Computed values

| formula | symmetry | system | theory | result |
|---|---|---|---|---|
| Ni1 Rh1 Sb2 Ti2 | R3m | (11-20) slab, t$_{film}$ = 6.3 Å | HSE06 | average DOS within approximately ±0.2 eV of the Fermi level 0.435 states/eV per atom |
| I2 Mg1 | R-3m | nanosheet, 2-layer-thick film | MS1 | harmonic mean of the directional hole effective masses 0.737 m₀ |
| B20 PtAl | - | (001) slab, t$_{film}$ = 9.7 Å | r2SCAN+rVV10 | average DOS within approximately ±0.2 eV of the Fermi level 0.276 states/eV per atom |
| Sr2PtH4 | I4/mmm | Rh substituting for Pt, 1 in 5 | PBEsol | computed max. energy gap near E$_F$ 0.615 eV; computed electronic gap between occupied and empty levels 0.000 eV |